First-principles data

Ba7SrPd3 (Cm, #8) / r2SCAN+rVV10 / electrons per atom (filled shells, Ba 5p): 6.0 / band centre from the Fermi level (filled shells, Ba 5p): -14.43 eV / electrons per atom (filled shells, Pd 4d): 9.7 / band centre from the Fermi level (filled shells, Pd 4d): -3.08 eV